First-principles data

According to CHGNet 0.3.0 (machine-learned potential), hexagonal silicon carbide (SiC) in No. 194 (-2% [11-20] uniaxial strain) has an E_strained − E_unstrained of 5.260 meV atom⁻¹ and an axial stress under uniaxial loading (tensile positive) of -10.72 GPa.